[HSE06] V₂IrCoGe₂ (Pm): theoretical widest gap near the Fermi level = 1.363 eV, theoretical gap between filled and empty levels = 1.363 eV
[LDA] Ca4IrO6 (R-3c): theoretical widest gap near the Fermi level = 2.389 eV, theoretical gap between filled and empty levels = 0.000 eV